Computed values

* β-gallium sesquioxide, gallium-site arsenic (AsGa), on the Ga site with 6 O neighbours at a mean 2.00 Å, net spin 1 μB at charge +1 and 0 μB at charge 0, in a metastable form at charge +1: HSE06 (remark: one charge is never the lowest (negative U); such barriers missed their lab check, and real ones can be far lower) Eb (Marcus), electron capture, q = +1 0.02 eV
* 4H-carborundum, native carbon interstitial complexed with an oxygen interstitial (C_i–O_i), net spin 1 μB at charge +1 and 0 μB at charge 0: DD-r²SCAN (remark: such barriers missed their lab check, and real ones can be far lower) Marcus barrier for hole capture in charge state 0 0.63 eV